Computed values

Formula & Space group & Functional & Result \\
\hline
KCoAsO4 & #148 & r2SCAN+U & cell volume per atom 15.1 Å³/atom \\
Tl3AgSe2 & #11 & DFT (r2SCAN) & enthalpy of formation -0.36 eV per atom \\